formula & space group & case & theory & result \\
\hline
(001)-oriented orthorhombic CrGeTe$_2$ surface & Pnnm & d$_{slab}$ = 8.1 Å & DFT-PBEsol & mean distance to the nearest neighbour 2.719 Å; distance between the film's outermost nuclei 6.374 Å; shortest distance between two atoms 2.688 Å \\
(11$\bar{2}$0)-oriented hexagonal Ta$_2$AsP surface & P$\bar{6}$m2 & d$_{slab}$ = 5.0 Å & DFT-PBEsol & mean distance to the nearest neighbour 2.526 Å; distance between the film's outermost nuclei 4.058 Å; shortest distance between two atoms 2.488 Å \\
In$_4$Ga$_2$Se$_3$S$_3$ & - & free-standing 2D crystal & DFT-PBEsol & mean distance to the nearest neighbour 2.476 Å; height between the outermost atoms 5.264 Å; lattice constant a 3.819 Å; lattice constant b 19.91 Å; mean distance from In to its 4 nearest neighbours 2.592 Å; mean distance from Ga to its 4 nearest neighbours 2.483 Å \\
VWN2 & Imm2 & (100) surface, 8.4 Å film & DFT-PBEsol & mean distance to the nearest neighbour 2.045 Å; distance between the film's outermost nuclei 6.824 Å; shortest distance between two atoms 1.964 Å \\
(11$\bar{2}$0)-oriented rhombohedral AlBNAs surface & R3m & d$_{slab}$ = 9.8 Å & DFT-PBEsol & mean distance to the nearest neighbour 1.739 Å; distance between the film's outermost nuclei 8.871 Å; shortest distance between two atoms 1.418 Å \\
(110)-oriented monoclinic HfTi$_2$ surface & C2/m & d$_{slab}$ = 8.6 Å & DFT (LDA) & mean distance to the nearest neighbour 2.732 Å; distance between the film's outermost nuclei 7.590 Å; shortest distance between two atoms 2.665 Å \\
Te2GeO6 & P21/c & (010) surface, 13.7 Å film & DFT-PBEsol & mean distance to the nearest neighbour 1.892 Å; distance between the film's outermost nuclei 12.69 Å; shortest distance between two atoms 1.800 Å \\
(11$\bar{2}$0)-oriented trigonal Al$_2$CS surface & P3m1 & d$_{slab}$ = 5.2 Å & DFT-PBEsol & mean distance to the nearest neighbour 1.997 Å; distance between the film's outermost nuclei 3.809 Å; shortest distance between two atoms 1.847 Å \\
(001)-oriented fcc Pd surface & - & d$_{slab}$ = 17.4 Å & DFT-PBEsol & mean distance to the nearest neighbour 2.728 Å; distance between the film's outermost nuclei 15.43 Å; shortest distance between two atoms 2.717 Å \\
(100)-oriented α-PbO2-type GeO$_2$ surface & - & d$_{slab}$ = 8.6 Å & DFT-r2SCAN & mean distance to the nearest neighbour 1.831 Å; distance between the film's outermost nuclei 8.486 Å; shortest distance between two atoms 1.765 Å \\
(001)-oriented monoclinic TiAl surface & C2/m & d$_{slab}$ = 17.3 Å & DFT-PBEsol & mean distance to the nearest neighbour 2.721 Å; distance between the film's outermost nuclei 15.05 Å; shortest distance between two atoms 2.704 Å \\
(100)-oriented monoclinic Ga$_3$As$_2$Sb surface & C2 & d$_{slab}$ = 6.2 Å & DFT-PBEsol & mean distance to the nearest neighbour 2.481 Å; distance between the film's outermost nuclei 4.837 Å; shortest distance between two atoms 2.430 Å \\
(010)-oriented monoclinic Nb$_2$Cr$_2$CN surface & P2$_1$/m & d$_{slab}$ = 9.1 Å & DFT-PBEsol & mean distance to the nearest neighbour 2.014 Å; distance between the film's outermost nuclei 7.762 Å; shortest distance between two atoms 1.898 Å \\
(001)-oriented rock-salt TiC surface & Fm$\bar{3}$m & d$_{slab}$ = 12.9 Å & DFT-PBEsol & mean distance to the nearest neighbour 2.113 Å; distance between the film's outermost nuclei 10.84 Å; shortest distance between two atoms 2.067 Å \\
(110)-oriented tetragonal K$_2$NaCl$_3$ surface & I4/mmm & d$_{slab}$ = 6.2 Å & DFT-PBE & mean distance to the nearest neighbour 2.902 Å; distance between the film's outermost nuclei 3.193 Å; shortest distance between two atoms 2.730 Å \\
NiGe & - & (001) film, about 9 Å thick, with Si for the outermost Ge & DFT-PBE & mean distance to the nearest neighbour 2.317 Å; height between the outermost atoms 6.890 Å; distance from a replaced site to the nearest atom of the rest of the film 2.237 Å \\